We ran r²SCAN molecular dynamics on the recoil ejection of NH from the surface of β-Si3N4(0001) with 6.0 Si-H and 6.0 NH per nm² (kick along the outward normal to the group NH as a whole, which has 2 N-Si bonds to the surface and whose N lies 1.22 Å below the highest atom, 1.50 nm² cell at 0 K, one trajectory after a recoil of 11.21 eV) and found that its normal kinetic energy of NH at 4.62 fs is 9.18 eV, its normal kinetic energy of NH at 10.03 fs is 5.74 eV, its normal kinetic energy of NH at 16.78 fs is 3.32 eV, its normal kinetic energy of NH at 24.39 fs is 1.95 eV, its normal kinetic energy of NH at 35.98 fs is 1.20 eV and its normal kinetic energy of NH at 52.7 fs is 0.43 eV.